With strained cells' stresses (r2SCAN+rVV10), we obtain for Se2S [C2] (temperature: 600, bands: hse06, carriers: holes, doping: 19) a P-wave modulus (AMSET input) of 33 GPa.

With strained cells' stresses (r2SCAN+rVV10), we obtain for In4Al4SnSiTe8 [P-4] (temperature: 600, bands: hse06, carriers: electrons, doping: 19) a P-wave modulus (AMSET input) of 58 GPa.

Calculations on Hg2Se5 [C2] (temperature: 600, bands: hse06, carriers: electrons, doping: 19) with strained cells' stresses (r2SCAN+rVV10) yield a P-wave modulus (AMSET input) of 41 GPa.

With strained cells' stresses (r2SCAN), we obtain for antifluorite Mg2Ge [Fm-3m] (temperature: 600, bands: hse06, carriers: electrons, doping: 19) a P-wave modulus (AMSET input) of 122 GPa.

Calculations on Ru2ZnGa4Ge [P42/m] (temperature: 600, bands: hse06, carriers: holes, doping: 19) with strained cells' stresses (r2SCAN) yield a P-wave modulus (AMSET input) of 214 GPa.

With strained cells' stresses (r2SCAN+rVV10), we obtain for AlTe [P63/mmc] (temperature: 600, bands: hse06, carriers: holes, doping: 19) a P-wave modulus (AMSET input) of 46 GPa.

With strained cells' stresses (r2SCAN+rVV10), we obtain for Rb2PtSe2 [Immm] (temperature: 600, bands: hse06, carriers: electrons, doping: 19) a P-wave modulus (AMSET input) of 58 GPa.

With strained cells' stresses (r2SCAN), we obtain for ordoñezite (ZnSb2O6) a P-wave modulus (AMSET input) of 325 GPa.